(010)-oriented InMgF₅ surface (C2/c)
functional: r²SCAN
IP: 9.12 eV

(0001)-oriented Y₆PoO₁₂ surface (R-3)
functional: r2SCAN+rVV10
IP: 6.27 eV

Sn2Te3 (Pnma), (001) surface
functional: r²SCAN
IP: 5.08 eV

(0001)-oriented AlAsO₃ surface (R-3)
functional: r2SCAN+rVV10
IP: 6.05 eV

(10-11)-oriented Zn₂SrN₂ surface (P-3m1)
functional: r²SCAN
IP: 3.04 eV

PbSb2O6-type CaSb2O6 (P-31m), (0001) surface
functional: r²SCAN
IP: 5.69 eV

(10-14)-oriented NiSnB₂O₆ surface (R-3)
functional: r2SCAN+U
IP: 7.04 eV

(100)-oriented NbScO₄ surface (Cmmm)
functional: r²SCAN
IP: 7.25 eV

(10-1)-oriented TiMg₄N₄ surface (P-1)
functional: r²SCAN
IP: 4.19 eV

Sr2FeTaO6 (P21/c), (001) surface
functional: r²SCAN
IP: 3.99 eV

Sr2Cu2ZnO2S2 (I4/mmm), (105) surface
functional: r²SCAN
IP: 3.53 eV

(121)-oriented Ga₂BeO₄ surface (Pnma)
functional: r2SCAN+U
IP: 7.15 eV